First-principles data

Compound  Space group  Case  Functional  Mean distance to the nearest neighbour [Å]  Distance between the film's outermost nuclei [Å]  Shortest distance between two atoms [Å]
ZrPt5Zn4(110) surface  P4/mmm  4.1 Å thick  DFT-r2SCAN  2.638  2.595  2.598